First-principles data

compound & space group & measured & functional & result \\
\hline
BiRb₂As & P2₁2₁2₁, No. 19 & - & r2SCAN+rVV10 & calculated least direct gap 0.56 eV \\
ordered Hf₀.₅Ti₀.₅O₂ & P2/c, No. 13 & - & HSE06 & calculated least direct gap 4.53 eV \\
Zn₂CuCa₂As₃ & P6₃/mmc, No. 194 & - & HSE06 & calculated least direct gap 0.77 eV; density 4.99 g/cm³; energy above competing phases -1 meV/atom \\
VCsO₃ & Pbcm, No. 57 & - & r2SCAN+rVV10 & calculated least direct gap 3.49 eV \\
Sr₂KCl₅ & I4/mcm, No. 140 & - & HSE06 & calculated least direct gap 6.71 eV \\
MgIn2Po4 & I-42m & - & HSE06 & calculated least direct gap 0.50 eV \\
Hf₂La₂O₇ pyrochlore & - & density 7.84 g/cm³ (pyrochlore); Hf2La2O7 (Fd-3m): band gap 5.6 eV (film, photoconductivity) & r2SCANh & calculated least direct gap 5.81 eV; calculated band gap with spin-orbit coupling 5.67 eV; density 7.96 g/cm³; energy above competing phases -73 meV/atom \\
R8 Si & - & Si (Fd-3m): smallest direct gap 3.48 eV & HSE06 & calculated least direct gap 1.21 eV \\